DFT results

formula, case, functional, remark, result
the reaction Ni(CH3CH(CH2)CH3)(tmeda)Cl* → Ni(tmeda)Cl* + CH3CH(CH2)CH3* on Al-terminated NiAl(100), tmeda: tetramethylethylenediamine, RPBE//rev-vdW-DF2, this method puts whole depositions too far uphill, reaction energy for separately adsorbed reactants and products -3.21 eV
elementary step *CH3CH2CH2 → *CH3CHCH2 + *H on tetragonal-phase MoSi2(110) with mixed Mo/Si termination, -, RPBE//rev-vdW-DF2, not checked against measurements, reaction energy for separately adsorbed reactants and products 0.30 eV
HCOOH(ads) → COOH(ads) + H(ads) on Rh(111) at a CH2CHCH2 precoverage of 3.0 nm⁻², A = 1.01 nm², rev-vdW-DF2, not checked against measurements, reaction energy for separately adsorbed reactants and products -0.71 eV
the reaction N2H4* → 2 NH2* on Ru(10-15) precovered with 1.8 PhEt per nm², "1.69 nm² cell, PhEt: ethylbenzene", optB88-vdW//rev-vdW-DF2, not checked against measurements, reaction energy for separately adsorbed reactants and products -2.65 eV
the reaction CHCCHC* → CCHCC* + H* on Ir(100), -, optB88-vdW//rev-vdW-DF2, not checked against measurements, reaction energy for separately adsorbed reactants and products 0.39 eV
"CF3C(O)CC(CF3)O* → CF2C(O)CC(CF3)O* + F*, Al/Cu-terminated θ-CuAl2(101)", -, rev-vdW-DF2, not checked against measurements, reaction energy for separately adsorbed reactants and products -1.38 eV
Ge(110) surface with each topmost Ge atom bonded to one F atom, "etch step (*Ge)GeF3 + HF(g) → *GeH + GeF4(g) (HF breaking the last Ge-Ge back bond; once the site has reacted with 2 F2), in-plane cell area of 1.36 nm²", r2SCAN+rVV10, not checked against measurements; may include the relief of strain in an etched pit; other bonds change too, reaction energy from separated reactants to separated products -0.04 eV; adsorbed product complex energy with respect to the isolated reactants -0.59 eV; desorption energy E_des of the volatile product 0.55 eV
elementary step CH2C(O)CHC* + * → CH2CCHC* + O* on Ni2Al3(10-11) with Al termination, -, RPBE//rev-vdW-DF2, not checked against measurements, reaction energy for separately adsorbed reactants and products -0.61 eV
otherwise clean 2×2 adatom reconstruction of Si(111), "reaction I* + H* → HI(g) (recombinative desorption) at an adatom and the nearest rest atom (Si-I and Si-H), surface supercell of 1.54 nm²", RPBE//r2SCAN+rVV10, not checked against measurements, reaction energy with products at infinite separation 2.26 eV
reaction Pt(CH3)3(Cp)* → Pt(CH3)3* + (Cp)* on Pt(111), -, rev-vdW-DF2, this method puts whole depositions too far uphill, reaction energy for separately adsorbed reactants and products -2.43 eV
the reaction Hf(cyclo[CCHCHCHCH])(NH)Cl* → Hf(cyclo[CCHCHCHCH])(NH)* + Cl* on Hf/N-terminated HfN(100), -, RPBE//rev-vdW-DF2, this method puts whole depositions too far uphill, reaction energy for separately adsorbed reactants and products 0.32 eV
SiH3Cl* → SiH2Cl* + H* step on Si-terminated CoSi2(111) at a PF3 precoverage of 1.8 nm⁻², A = 1.12 nm², optB88-vdW//rev-vdW-DF2, not checked against measurements, reaction energy for separately adsorbed reactants and products -0.67 eV
reaction Zr(CH3CH(CH2)CH3)I3* → Zr(CH3C(CH2)CH3)I3* + H* on Al-terminated D023-ZrAl3(110), -, r2SCAN+rVV10//rev-vdW-DF2, this method puts whole depositions too far uphill, reaction energy for separately adsorbed reactants and products 0.04 eV
amorphous SiO2 with 4.1 OH per nm², "reaction O-H* + O-Ta(NMe2)4* → (O)2Ta(NMe2)3* + HNMe2 (later ligand exchange; following O-H* + Ta(NMe2)5 → O-Ta(NMe2)4* + HNMe2; the grafted Ta is bonded to one O of the surface), 1.45 nm² cell", ωB97M-V//r2SCAN+rVV10, not checked against measurements; one patch of a glass that a learned potential made, "reaction energy with products at infinite separation 0.10 eV; reaction energy to separated products at the most favourable site found -0.08 eV; reaction energy to the adsorbed products, before desorption -0.86 eV; desorption energy of the gas-phase product 0.96 eV"
surface reaction cyclo[C(CH2CH3)CH2CH2CH2CH](ads) → cyclo[C(CH2CH3)CH2CH2CHCH](ads) + H(ads) on RuAl(110) with mixed Al/Ru termination, -, rev-vdW-DF2, not checked against measurements, reaction energy for separately adsorbed reactants and products -0.41 eV
elementary reaction Ta(CH3O)3(NH2)* + H* → Ta(CH3O)2(NH2)* + CH3OH* on ε-TaN(10-11) with N termination, -, RPBE//rev-vdW-DF2, this method puts whole depositions too far uphill, reaction energy for separately adsorbed reactants and products 1.30 eV